Calculations on the reaction chd* → cyclo[CH2CHCHCHCHCH]* + H* on Si-terminated C49-TiSi2(021) (axes a < c < b) (chd: 1,3-cyclohexadiene) with optB88-vdW//rev-vdW-DF2 (remark: not checked against measurements; the surface itself rearranges) yield a ΔE_rxn (species adsorbed separately) of -0.04 eV.